{"compound": "C5H4N2O2", "space_group": "P2_1/m", "method": "vdW-DF3-opt1", "computed smallest direct gap [eV]": 2.643}
{"compound": "Sr2CaGa2P4", "space_group": "P1", "method": "HSE06", "computed smallest direct gap [eV]": 1.855}
{"compound": "Rb2NaNF6", "space_group": "Fm-3m", "method": "PBEsol", "computed smallest direct gap [eV]": 2.966}
{"compound": "LaFBr2", "space_group": "R3m", "method": "HSE06+D3", "computed smallest direct gap [eV]": 5.218, "directional harmonic mean hole mass ⟨1/mh*⟩⁻¹ [mₑ]": 1.019}
{"compound": "C4H10F4SiS2", "space_group": "P2_1/c", "system": "constrained to the C4H10F4GeS2 lattice", "method": "GW (G0W0 from r²SCAN)", "computed smallest direct gap [eV]": 8.541}
{"compound": "BeZn4S5", "space_group": "R3m", "method": "HSE06", "computed smallest direct gap [eV]": 3.728}
{"compound": "C10H16N2O2", "space_group": "P-1", "system": "under 1 GPa pressure", "method": "LDA", "computed smallest direct gap [eV]": 3.021}
{"compound": "Ga2InB2As5", "space_group": "Imm2", "method": "HSE06", "computed smallest direct gap [eV]": 0.655}